Simulation summary

We ran DFT-HSE06 on the Sc–Al complex (ScZr–AlZr) in monoclinic zirconia (charge -1, spin 1/2, about C1 symmetry, nucleus: O with 3 Zr at 2.05 to 2.19 Å, 2.77 Å from the atom with the most spin) (remark: this charge is never the stable one) and found that its isotropic ¹⁷O hyperfine coupling a is -7.95 MHz, its axial ¹⁷O hyperfine coupling b (A∥ = a + 2b) is -6.00 MHz, its quadrupole coupling eQVzz/h of ¹⁷O is 1.04 MHz, its field-gradient asymmetry η is 0.87, its net spin on the atom (in its Voronoi cell) is 0.033 electrons and its net s spin on the atom (in its PAW sphere) is 0.001 electrons.
When Mg on Al's site next to N on O's site in α-Al2O3 in R-3c (charge 0, spin 1, about C1 symmetry, nucleus: O with 3 Al at 1.83 to 1.94 Å and 1 Mg at 2.07 Å, 2.7 Å from the atom with the most spin) is calculated with PBEsol on HSE06 geometries, the isotropic ¹⁷O hyperfine coupling a is -4.19 MHz, the axial ¹⁷O hyperfine coupling b (A∥ = a + 2b) is -6.00 MHz and the net spin on the atom (in its Voronoi cell) is 0.070 electrons.
When the Cu–Ba complex (Cu_{i}–Ba_{Hf}) in monoclinic hafnium oxide (charge 0, spin 1/2, about C1 symmetry, nucleus: O with 1 Cu at 1.91 Å, 2 Hf at 2.11 to 2.13 Å and 1 Ba at 2.55 Å, 1.91 Å from the atom with the most spin) is calculated with DD-PBE0 on HSE06 geometries, the isotropic ¹⁷O hyperfine coupling a is -28.1 MHz, the axial ¹⁷O hyperfine coupling b (A∥ = a + 2b) is -17.0 MHz, the quadrupole coupling eQVzz/h of ¹⁷O is 4.94 MHz and the net spin on the atom (in its Voronoi cell) is 0.095 electrons.